{"formula": "Ba6Ni5O15", "sg": "R32", "xc": "r2SCAN+U", "density [g/cm³]": 6.21, "energy above competing phases [meV/atom]": 2}
{"formula": "Ge4WO11", "sg": "P-1", "xc": "DFT-r2SCAN", "density [g/cm³]": 6.91, "energy above competing phases [meV/atom]": 44, "cohesive energy [eV/atom]": 5.32}
{"formula": "PrB4", "sg": "P4/mbm", "xc": "DFT-r2SCAN", "density [g/cm³]": 5.58, "energy above competing phases [meV/atom]": -59, "states at Fermi level [per eV per atom]": 0.08, "lab value": "density = 5.74 g/cm³ (tetragonal)"}
{"formula": "Li16Cu5Al11", "sg": "F-43m", "xc": "DFT-PBEsol", "density [g/cm³]": 2.66, "energy above competing phases [meV/atom]": 8, "states at Fermi level [per eV per atom]": 0.24}
{"formula": "Zr8Re", "sg": "R-3", "xc": "DFT-r2SCAN", "density [g/cm³]": 7.62, "energy above competing phases [meV/atom]": 16, "cohesive energy [eV/atom]": 5.93, "states at Fermi level [per eV per atom]": 1.20}
{"formula": "ScTi2N3", "sg": "P-3m1", "xc": "DFT-r2SCAN", "density [g/cm³]": 5.05, "energy above competing phases [meV/atom]": 2, "cohesive energy [eV/atom]": 6.65, "states at Fermi level [per eV per atom]": 0.32}
{"formula": "Ca2MgIrO6", "sg": "P2_1/c", "xc": "DFT-r2SCAN", "density [g/cm³]": 5.70, "energy above competing phases [meV/atom]": -42, "cohesive energy [eV/atom]": 5.31}
{"formula": "LiSbSe2", "sg": "Fd-3m", "xc": "r2SCAN+rVV10", "density [g/cm³]": 5.21, "energy above competing phases [meV/atom]": 13, "cohesive energy [eV/atom]": 3.16}
{"formula": "NiSiO4", "sg": "P-3m1", "xc": "r2SCAN+U", "density [g/cm³]": 3.34, "energy above competing phases [meV/atom]": 107}
{"formula": "Cs2In2Sb2I", "sg": "Immm", "xc": "r2SCAN+rVV10", "density [g/cm³]": 5.05, "energy above competing phases [meV/atom]": 24, "cohesive energy [eV/atom]": 2.77, "states at Fermi level [per eV per atom]": 0.10}
{"formula": "CsCrTiV2O8", "sg": "Cm", "xc": "r2SCAN+U", "density [g/cm³]": 5.02}
{"formula": "TlCu3In6SnTe13", "sg": "R3", "xc": "r2SCAN+rVV10", "density [g/cm³]": 5.92, "cohesive energy [eV/atom]": 3.10}
{"formula": "CaRe4BeB3", "sg": "P2", "xc": "DFT-r2SCAN", "density [g/cm³]": 11.67, "cohesive energy [eV/atom]": 6.32, "states at Fermi level [per eV per atom]": 0.322}
{"formula": "ScNiAl2", "sg": "P4/mmm", "xc": "DFT-r2SCAN", "density [g/cm³]": 4.28, "cohesive energy [eV/atom]": 4.52, "states at Fermi level [per eV per atom]": 0.54}
{"formula": "LiIn4Se5", "sg": "R-3m", "xc": "DFT-r2SCAN", "density [g/cm³]": 5.82, "energy above competing phases [meV/atom]": 102, "cohesive energy [eV/atom]": 3.11, "states at Fermi level [per eV per atom]": 0.04}
{"formula": "HgCdP4", "sg": "Pc", "xc": "DFT-r2SCAN", "density [g/cm³]": 5.21, "energy above competing phases [meV/atom]": 11, "cohesive energy [eV/atom]": 2.62}